DFT results

Calculations on a Ta dopant on a Sn site (TaSn) in rutile SnO₂ (charge +1, atom: Sn with 6 O at 2.04 to 2.12 Å, 3.2 Å from the defect) with HSE06 ΔSCF on r2SCAN geometries (remark: such values missed their lab check, which had only other elements) yield a core-level Sn 3d binding-energy shift (relative to the perfect crystal) of 0.53 eV.